| crystal | symmetry | case | theory | remark | highest Γ-point phonon frequency [cm⁻¹] |
|---|---|---|---|---|---|
| BiHgLiF$_{6}$ | P3, trigonal | uniaxial strain ε = +0.5% along [0001] | r2SCAN meta-GGA | without LO-TO splitting | 415 |